In<sub>2</sub>Ti<sub>5</sub>Sb in I4/mmm, No. 139 by r2SCAN => colour CIELAB (L*) 78, colour CIELAB (a*) 3, colour CIELAB (b*) 4, colour CIELAB (C*) 5
AlZnCu in P2<sub>1</sub>/m, No. 11 by r2SCAN => colour CIELAB (L*) 88, colour CIELAB (a*) 0.00, colour CIELAB (b*) -3, colour CIELAB (C*) 4